crystal, case, method, remark, zinc-67 quadrupolar coupling C_Q [MHz]
amorphous InGaZnO4, "Zn atom (bonded to 4 O; 3.52 Å from the defect) at an O vacancy holding one H (charge -1; as H on metal; the missing O was bonded to 2 Ga and 2 Zn; nearest metals Zn at 2.0 Å, Ga at 2.0 Å, Zn at 2.0 Å, Ga at 2.4 Å and Zn at 3.3 Å)", HSE06 on r²SCAN geometries, "such values missed their lab check; a learned potential made the glass; metals trap two of the electrons, and in HSE06 such forms are almost never as stable as charge +1", -12.1